tetragonal CuTi₂ in No. 139, pair: Cu Ti by PET-MAD, in a cluster expansion on structures that the potential relaxed and DFT didn't (remark: from a poor fit) → proportion of antisites at 1000 K predicted by a cluster expansion of machine learning interatomic potential energies 0.4 %